When V_O near the nitrided SiO$_2$/polar-face 4H-SiC interface (interface 1: nitrided SiO$_2$/4H-SiC(0001), Si face, depth into amorphous SiO$_2$: 5.5 Å, site coordination: 2 Si) is calculated with HSE06 (remark: one site in one model; shallow levels aren't counted), the equilibrium defect charge at E$_F$ − E$_V$ = 0, referenced to the 4H-SiC valence band is 2 e and the lowest-formation-energy charge state at the 4H-SiC conduction band minimum is 0.00 e.